First-principles data

Y4Ru3Au (P4/mmm) by r²SCAN → reflectivity (450 nm) 42 %, reflectivity (550 nm) 46 %, reflectivity (633 nm) 56 %, reflectivity (650 nm) 58 %